DFT results

crystal & symmetry & theory & remark & heat of formation [eV per atom] \\
\hline
ordered W$_{0.5}$Mo$_{0.5}$Si$_{2}$ & P2$_{1}$/m, monoclinic & LDA & doubtful: it includes the strain energy of another functional's geometry & -0.50 \\
Al2 Ga2 N1 P3 & Pm, monoclinic & PET-MAD-S 1.6 (machine-learned potential) & - & -0.51 \\
MgGe3O4 & Amm2 & rVV10 & - & -1.54 \\
ordered In$_{0.5}$Ga$_{0.5}$Te$_{0.5}$Se$_{0.5}$ & Ima2, orthorhombic & PET-OMAD-S (machine-learned potential) & - & -0.36 \\
Heusler LiPd$_{2}$Ga & Fm$\bar{3}$m, cubic & PET-MAD-S 1.6 (machine-learned potential) & - & -0.71 \\
Ag1 Cs2 O4 V1 & Cmc2$_{1}$, orthorhombic & PBEsol & - & -1.87 \\
C2 N1 P1 Zr6 & R3, rhombohedral & PET-OMAD-S (machine-learned potential) & - & -1.04 \\
Au5CuSn6 & P-3m1 & PBEsol & - & -0.20 \\